Ni2CuAl3 in P2/m, no. 10 was studied in PBEsol+DMFT, where its calculated E_gap equals 0.00 eV.
Within HSE06, PtNi2 in Cmcm is found to have a calculated E_gap of 0.00 eV.
Within HSE06, CsLaTe2 in R3m, no. 160 (+1.2% uniaxial strain along [11-20]) is found to have a calculated E_gap of 2.35 eV.
Within r2SCAN, Mg3Al in Pm-3m, no. 221 is found to have a room-temperature resistivity of 5.6 micro-ohm cm.